With HSE06-D3//r²SCAN+rVV10, we obtain for acetylacetone (enol) adsorbed on GaN(0001), with H on three in four of the top Ga atoms (coverage 0.95 per nm², reacted: C5H9O2 (with H from the surface, on Ga)) (remark: not checked against measurements; the slab has an unscreened polarization field; other products may be lower) a reactive adsorption energy from the gas (negative if exothermic) of -2.17 eV. With ωB97X-D3(BJ), we obtain for the transition state of the gas-phase ligand exchange Sb(N(CH3)2)3 + Al(CH3)3 → Sb(N(CH3)2)2(CH3) + Al(N(CH3)2)(CH3)2 (along the singlet reaction coordinate) a Sb-N distance (breaking bond) of 2.33 Å, a Sb–N Mayer BO (bond being broken) of 0.44, an Al-C distance (breaking bond) of 2.08 Å, an Al–C Mayer BO (bond being broken) of 0.74, a Sb-C distance (forming bond) of 2.69 Å and a Sb–C Mayer bond order (forming bond) of 0.35. With PBEsol, we obtain for cation-deficient wurtzite ZnO with 2.08% of cation sites vacant to compensate Y on 4.17% of cation sites (zero stress, one Zn45Y2O48 SQS supercell, best unconstrained minimum-energy path found for switching 48 f.u.) (remark: not checked against measurements) a transition-state energy for polarization switching, relative to the initial polar state of 49.6 meV per formula unit. With optB88-vdW//rev-vdW-DF2, we obtain for breakdown of SiH2CH3 already adsorbed on Si/Ti-terminated Ti5Si3(0001) into CH3* and SiH2* (remark: the same calculation in rev-vdW-DF2 missed its lab check; the program warned about an electronic state) an ETS − EIS, with the adsorbed reactant as initial state of 1.46 eV.